Simulation summary

rhombohedral Cu1 Mg4 Rh3 [R-3m, no. 166] was studied in r²SCAN, where its phonon-limited in-plane resistivity ρ_ab at 300 K equals 7.717 μΩ cm, its phonon contribution to the c-axis resistivity at 300 K equals 8.106 μΩ cm, its electron-phonon coupling constant λ equals 0.168 and its mean free path l_e of conduction electrons at 300 K equals 19.27 nm.
Within r²SCAN, rhombohedral Al2 Se1 Y2 [R-3m, no. 166] is found to have a phonon-limited in-plane resistivity ρ_ab at 300 K of 44.74 μΩ cm, a phonon contribution to the c-axis resistivity at 300 K of 48.71 μΩ cm, an electron-phonon coupling constant λ of 0.370 and a mean free path l_e of conduction electrons at 300 K of 6.921 nm.
Within GGA-PBEsol, tetragonal Al2 Au3 Zn1 [P4/mmm, no. 123] (keeping the Ni₃ZnAl₂ lattice) is found to have a phonon-limited in-plane resistivity ρ_ab at 300 K of 5.883 μΩ cm, a phonon contribution to the c-axis resistivity at 300 K of 7.175 μΩ cm, an electron-phonon coupling constant λ of 0.385 and a mean free path l_e of conduction electrons at 300 K of 21.36 nm.
Within r²SCAN, cubic Al2 C1 N1 Sc6 [Fm-3m, no. 225] (-1.2% axial strain in the [111] direction) is found to have a phonon-limited in-plane resistivity ρ_ab at 300 K of 21.52 μΩ cm, a phonon contribution to the c-axis resistivity at 300 K of 21.67 μΩ cm, an electron-phonon coupling constant λ of 0.104 and a mean free path l_e of conduction electrons at 300 K of 14.66 nm.
Within GGA-PBEsol, hexagonal Al1 Cu1 Zr1 [P-6m2, no. 187] is found to have a phonon-limited in-plane resistivity ρ_ab at 300 K of 54.56 μΩ cm, a phonon contribution to the c-axis resistivity at 300 K of 80.91 μΩ cm, an electron-phonon coupling constant λ of 0.568 and a mean free path l_e of conduction electrons at 300 K of 3.591 nm.
Within r²SCAN, tetragonal Pd1 Rh1 Zn2 [P4/mmm, no. 123] is found to have a phonon-limited in-plane resistivity ρ_ab at 300 K of 3.542 μΩ cm, a phonon contribution to the c-axis resistivity at 300 K of 4.303 μΩ cm, an electron-phonon coupling constant λ of 0.094 and a mean free path l_e of conduction electrons at 300 K of 42.59 nm.
Zr6CN5 [P-3m1] (on the lattice of Ti6CN5) was studied in GGA-PBEsol, where its phonon-limited in-plane resistivity ρ_ab at 300 K equals 6.112 μΩ cm, its phonon contribution to the c-axis resistivity at 300 K equals 7.625 μΩ cm, its electron-phonon coupling constant λ equals 0.454 and its mean free path l_e of conduction electrons at 300 K equals 12.89 nm.
Within r²SCAN, tetragonal Ni1 Ru1 W2 [P4/mmm, no. 123] is found to have a phonon-limited in-plane resistivity ρ_ab at 300 K of 13.74 μΩ cm, a phonon contribution to the c-axis resistivity at 300 K of 14.58 μΩ cm, an electron-phonon coupling constant λ of 0.434 and a mean free path l_e of conduction electrons at 300 K of 7.735 nm.